DFT results

Calculations on MgSn<sub>2</sub>Se<sub>3</sub> (P-3m1) with HSE06 hybrid DFT yield a calculated VBM–CBM gap of 0.26 eV.
With HSE06 hybrid DFT, we obtain for Sc2Ti3N4 (P-3m1) a calculated VBM–CBM gap of 0.00 eV.
Calculations on CsRbK<sub>2</sub>Au<sub>2</sub>Sb<sub>2</sub> (Pm) (-1.5% (001) biaxial strain) with HSE06 hybrid DFT yield a calculated VBM–CBM gap of 1.55 eV.
Calculations on AuCu3Hg4 (P4/mmm) with HSE06 hybrid DFT yield a calculated VBM–CBM gap of 0.00 eV.
With DFT-LDA, we obtain for MgTi2O4 (Fd-3m) (+1% biaxial strain in the (110) plane) a calculated VBM–CBM gap of 0.00 eV.
With HSE06 hybrid DFT, we obtain for In2VAsO8 (Amm2) a calculated VBM–CBM gap of 4.10 eV.
With HSE06 hybrid DFT, we obtain for Hg2Zn2Se3Te (Pm) (on the lattice of Cd2Zn2Se3Te) a calculated VBM–CBM gap of 0.78 eV.
With PBEsol+DMFT, we obtain for TiNiAl<sub>2</sub> (P4/mmm) a calculated VBM–CBM gap of 0.00 eV.
With GW (G₀W₀@PBEsol), we obtain for KAgAl<sub>2</sub>S<sub>4</sub> (I-42m) a calculated VBM–CBM gap of 3.10 eV.
Experimentally, RbBr (rock salt, Fm-3m) has a band gap of 7.2 eV (mostly low-temperature values). With HSE06 hybrid DFT, we obtain for RbBr (P6<sub>3</sub>/mmc) a calculated VBM–CBM gap of 5.11 eV.
Calculations on PbH2CdO2Cl2 (P3m1) with GW (G₀W₀@HSE06) yield a calculated VBM–CBM gap of 4.23 eV.
Calculations on ZrTaVSi<sub>6</sub> (P2) with HISS+SOC yield a calculated VBM–CBM gap of 0.00 eV.
Calculations on CaHfN2 (I41/amd) with HSE12s yield a calculated VBM–CBM gap of 1.13 eV.
With r²SCAN0, we obtain for Cd<sub>3</sub>Zn<sub>3</sub>SeTe<sub>5</sub> (P3m1) (at 2 GPa) a calculated VBM–CBM gap of 2.12 eV.
With HSE06 hybrid DFT, we obtain for Pt<sub>3</sub>Cu<sub>2</sub> (P-3m1) a calculated VBM–CBM gap of 0.00 eV.
Calculations on TaTi<sub>2</sub>Ru (P4/mmm) (constrained to the ZrTi<sub>2</sub>Ru lattice) with WC+SOC yield a calculated VBM–CBM gap of 0.00 eV.